Calculated properties

According to r²SCAN, CuAl3Se5 [P1] (remark: signs depend on the cell's orientation) has an ions' part of the Pockels coefficient (r31) of -0.38 pm/V, an ions' part of the Pockels coefficient (r21) of 0.41 pm/V, an ions' part of the Pockels coefficient (r53) of -0.34 pm/V, an ions' part of the Pockels coefficient (r41) of 0.26 pm/V, an ions' part of the Pockels coefficient (r62) of 0.33 pm/V and an ions' part of the Pockels coefficient (r63) of 0.21 pm/V.
At the r²SCAN level, LaY3V4O16 [C222] (remark: signs depend on the cell's orientation) shows an ions' part of the Pockels coefficient (r41) of -0.21 pm/V, an ions' part of the Pockels coefficient (r52) of -0.13 pm/V and an ions' part of the Pockels coefficient (r63) of -0.12 pm/V.
According to r²SCAN, MgSc2HfO6 [R3, #146] (remark: signs depend on the cell's orientation) has an ions' part of the Pockels coefficient (r33) of 1.44 pm/V, an ions' part of the Pockels coefficient (r11) of -1.40 pm/V, an ions' part of the Pockels coefficient (r22) of -1.08 pm/V, an ions' part of the Pockels coefficient (r13) of -0.95 pm/V, an ions' part of the Pockels coefficient (r51) of -0.82 pm/V and an ions' part of the Pockels coefficient (r41) of -0.16 pm/V.
At the r²SCAN level, SrTi2O5 [C2, #5] (remark: signs depend on the cell's orientation) shows an ions' part of the Pockels coefficient (r22) of 14.2 pm/V, an ions' part of the Pockels coefficient (r43) of 11.4 pm/V, an ions' part of the Pockels coefficient (r32) of 3.44 pm/V, an ions' part of the Pockels coefficient (r12) of 3.11 pm/V, an ions' part of the Pockels coefficient (r63) of 3.36 pm/V and an ions' part of the Pockels coefficient (r61) of 1.56 pm/V.
According to r²SCAN, LiIO3 [Pna21] (remark: signs depend on the cell's orientation) has an ions' part of the Pockels coefficient (r33) of 3.88 pm/V, an ions' part of the Pockels coefficient (r51) of 2.39 pm/V, an ions' part of the Pockels coefficient (r23) of 3.07 pm/V, an ions' part of the Pockels coefficient (r42) of 2.11 pm/V and an ions' part of the Pockels coefficient (r13) of 0.44 pm/V.
According to r²SCAN, AgMgAsO4 [I-4, #82] (remark: signs depend on the cell's orientation) has an ions' part of the Pockels coefficient (r13) of 3.33 pm/V, an ions' part of the Pockels coefficient (r51) of 1.67 pm/V, an ions' part of the Pockels coefficient (r63) of -0.59 pm/V and an ions' part of the Pockels coefficient (r41) of -0.29 pm/V.
According to r²SCAN and r²SCAN+rVV10, MgZnSe2 [Cm, #8] (remark: signs depend on the cell's orientation) has an ions' part of the Pockels coefficient (r11) of 0.08 pm/V, an ions' part of the Pockels coefficient (r23) of 0.06 pm/V, an ions' part of the Pockels coefficient (r42) of -0.18 pm/V, an ions' part of the Pockels coefficient (r31) of -0.09 pm/V, an ions' part of the Pockels coefficient (r53) of -0.09 pm/V and an ions' part of the Pockels coefficient (r21) of 0.04 pm/V.
According to r²SCAN, wurtzite-stannite Li2CdGeS4 (remark: signs depend on the cell's orientation) has an ions' part of the Pockels coefficient (r33) of 0.04 pm/V, an ions' part of the Pockels coefficient (r23) of 0.29 pm/V, an ions' part of the Pockels coefficient (r51) of 0.25 pm/V, an ions' part of the Pockels coefficient (r42) of -0.13 pm/V and an ions' part of the Pockels coefficient (r13) of 0.07 pm/V.
According to r²SCAN, barium indium oxide [Pmm2, #25] (remark: signs depend on the cell's orientation) has an ions' part of the Pockels coefficient (r23) of 3.38 pm/V, an ions' part of the Pockels coefficient (r42) of 1.54 pm/V, an ions' part of the Pockels coefficient (r33) of -1.68 pm/V, an ions' part of the Pockels coefficient (r13) of -2.70 pm/V and an ions' part of the Pockels coefficient (r51) of -1.22 pm/V.
According to r²SCAN, Pb2B2O5 [P1, #1] (remark: signs depend on the cell's orientation) has an ions' part of the Pockels coefficient (r51) of -1.06 pm/V, an ions' part of the Pockels coefficient (r23) of -1.41 pm/V, an ions' part of the Pockels coefficient (r63) of -0.36 pm/V, an ions' part of the Pockels coefficient (r11) of -0.90 pm/V, an ions' part of the Pockels coefficient (r21) of 0.39 pm/V and an ions' part of the Pockels coefficient (r52) of -0.15 pm/V.
At the r²SCAN level, gallium antimonate [I41md, #109] (remark: signs depend on the cell's orientation) shows an ions' part of the Pockels coefficient (r33) of 0.40 pm/V, an ions' part of the Pockels coefficient (r13) of 0.41 pm/V and an ions' part of the Pockels coefficient (r51) of -0.08 pm/V.
At the r²SCAN level, anhydrous beryllium sulfate [I-4, #82] (remark: signs depend on the cell's orientation) shows an ions' part of the Pockels coefficient (r63) of -0.07 pm/V, an ions' part of the Pockels coefficient (r41) of -0.03 pm/V, an ions' part of the Pockels coefficient (r13) of -0.24 pm/V and an ions' part of the Pockels coefficient (r51) of -0.14 pm/V.
At the r²SCAN and r²SCAN+rVV10 level, Ba2SnS4 [Ama2, #40] (remark: signs depend on the cell's orientation) shows an ions' part of the Pockels coefficient (r42) of 0.66 pm/V, an ions' part of the Pockels coefficient (r13) of -0.81 pm/V, an ions' part of the Pockels coefficient (r23) of 0.26 pm/V, an ions' part of the Pockels coefficient (r51) of -0.27 pm/V and an ions' part of the Pockels coefficient (r33) of 0.70 pm/V.